We ran r2SCAN on HSE06 geometries on Co incorporated on the La sublattice in hexagonal La2O3 in P-3m1, no. 164 (charge 0, spin 2, about Cs symmetry, nucleus: Co with 4 O at 1.83 to 1.95 Å, part of the defect and with the most spin) (remark: transition-metal guests' couplings missed their lab check; the orbital term is left out, and may be large; in a test radical the isotropic part was over 25% off the all-electron value) and found that its one-third of the trace of the ⁵⁹Co hyperfine tensor is -89.9 MHz and its b(⁵⁹Co) (defined by A∥ = a + 2b) is 40.6 MHz. We ran r2SCAN on HSE06 geometries on Co incorporated on the Ge sublattice in argutite (GeO2) (charge 0, spin 1/2, about D2h symmetry, nucleus: Co with 6 O at 1.87 Å, part of the defect and with the most spin) (remark: transition-metal guests' couplings missed their lab check; the orbital term is left out, and may be large; in a test radical the isotropic part was over 25% off the all-electron value) and found that its one-third of the trace of the ⁵⁹Co hyperfine tensor is -105 MHz and its b(⁵⁹Co) (defined by A∥ = a + 2b) is -111 MHz. When Co incorporated on the Si sublattice in sinoite (Si2N2O) (charge +1, spin 3, about C1 symmetry, nucleus: Co with 1 O at 1.74 Å and 3 N at 1.80 to 1.91 Å, part of the defect and with the most spin) is calculated with DD-PBE0 on HSE06 geometries (remark: transition-metal guests' couplings missed their lab check; the orbital term is left out, and may be large), the one-third of the trace of the ⁵⁹Co hyperfine tensor is -108 MHz and the b(⁵⁹Co) (defined by A∥ = a + 2b) is 20.7 MHz.